{"formula": "MgZnSn6O8", "case": "sheet", "xc": "MACE-MPA-0 (machine-learned potential)", "remark": "doubtful: the cell and its end members may not have kept one structure", "mixing enthalpy ΔH_mix with respect to MgSn₃O₄ and ZnSn₃O₄ in the same 2D structure [meV atom⁻¹]": 0.075}